{"formula": "clean amorphous Al2O3 surface", "case": "ligand transfer O* + SiF4 → O-SiF3* + F*, which hands F to a top Al atom (originally bonded to 3 O), A = 1.11 nm² per surface cell", "xc": "r²SCAN+rVV10", "remark": "one patch of a glass that a learned potential made; the saddle may be that of another motion", "r(F-Al) at the TS, bond formed [angstrom]": 1.71, "r(Si-O) at the TS, bond formed [angstrom]": 1.65, "r(Si-F) at the TS, bond broken [angstrom]": 2.20, "lower bound on ν‡, the imaginary frequency at the saddle point [cm-1]": 76}